Simulation summary

amorphous SiO₂ film surface with an areal OH density of 4.1/nm², reaction O-H* + Ru(EtCp)2 → O-Ru(EtCp)* + EtCpH (Ru(EtCp)2 = bis(ethylcyclopentadienyl)ruthenium) at a full inhibitor layer of phenylphosphonic acid (bound by PhPO3H2 + OH* → PC6H6O3* + H2O; 3.4 per nm²), 1.45 nm² slab cell, gas phase at 10 Pa | transition-state theory on rev-vdW-DF2//r2SCAN+rVV10 (remark: not checked against measurements; a structure isn't fully relaxed; from a constrained structure, not a true saddle; one patch of a glass that a learned potential made; the slab has a lower form; with estimated vibrations) | log10 of the rate constant from the adsorbed state in s⁻¹ at 250 °C -86.9
H-passivated Si(110) with a single H bonded to every outermost Si atom, reaction MoOCl4 → MoOCl3* + Cl* (opening one of the surface's Si-Si bonds), 1.25 nm² slab cell, gas phase at 10 Pa | transition-state theory on rev-vdW-DF2//r2SCAN+rVV10 (remark: this method missed its lab check on sticking probabilities; a higher saddle may lie on the way; a spin crossing wasn't calculated; an approximate top, which may be no true saddle; an electron probably moves on adsorption; its electronic state is in doubt) | log10 of the rate constant from the adsorbed state in s⁻¹ at 250 °C -3.5